Computed values

Calculations on a C atom (bonded to 3 H and C) of intact adsorbed acetic acid on Ru(0001)-p(2×2)-O (θ = 1/4, hcp sites) (coverage 0.99 per nm²) with r2SCAN on r2SCAN+rVV10 geometries (remark: the hole is probably overscreened in this small cell) yield a C Bader charge (core-hole state, incl. hole charge) of -1.11 e and a ΔN_Bader of the adsorbate (core-hole state minus ground state, overestimates charge transfer) of 0.43.

With HSE06 on r2SCAN+rVV10 geometries, we obtain for tetragonal P42/nmc HfO₂ (clamped to the polar phase's (111) plane at -3% biaxial strain, in its own lowest orientation) (remark: the same calculation in r2SCAN+rVV10 missed its lab check; the tetragonal cell is distorted, and is tetragonal only on average) a film energy relative to the polar orthorhombic phase (Pca2_1) film of -54.3 meV per formula unit.